Computed values

amorphous InGaZnO4 (cooled at 270 K/ps), In atom (neighbours O at 2.04, 2.09, 2.10, 2.18 and 2.26 Å; nearest metal In at 3.13 Å; 4.93 Å from the defect) at an O vacancy (charge +1; the missing O was bonded to 2 Ga and 1 Zn; nearest metals Ga at 1.8 Å, Ga at 2.0 Å, Zn at 2.5 Å, Zn at 3.1 Å and In at 3.3 Å) by HSE06 on r2SCAN geometries (remark: a learned potential made the glass; this form is never the stable one in HSE06) -> net s spin on the atom (in its PAW sphere) 0.002 electrons, net p spin on the atom (in its PAW sphere) 0.002 electrons, net d spin on the atom (in its PAW sphere) 0.001 electrons